Simulation summary

Q: What does r²SCAN+U give for CaLaAgFeO6 [Pc]?
A: The volume is 12.8 Å³ per atom.

Task: estimate the r²SCAN+rVV10 result for Pt2SnTe3 [P-3m1].
Answer: optical absorption per unit volume of a small spherical particle in water between 400 and 700 nm 14 μm²/μm³ and optical absorption per unit volume of a small spherical particle in water between 700 and 1350 nm 4.9 μm²/μm³

Q: What does r2SCAN give for Pd7ZnBi2As2 [C2/m]?
A: The plasma energy is 4.24 eV, the vF,rms is 5.58 ×10⁵ m/s, the λ × ρ0 is 16.3 ×10⁻¹⁶ Ω m², the lowest Drude plasma frequency is 2.54 eV, the highest plasma frequency ωp in any direction is 4.99 eV and the electrical resistivity times electron mean free path (ρ·λ) for transport along the best axis is 12.0 ×10⁻¹⁶ Ω m².

Task: estimate the r2SCAN result for Mg6Ag10In [P-31m].
Answer: bare intraband plasma frequency ħω_p 6.77 eV, minimum principal-axis bare plasma energy ħω_p,min 6.68 eV, energy of the lowest-lying plasmon 8.07 eV, localized surface plasmon resonance quality factor −ε1/ε2 at 633 nm 1.2, solar absorptance αs (opaque) 18 % and luminous transmittance of a 10 nm thick film 27 %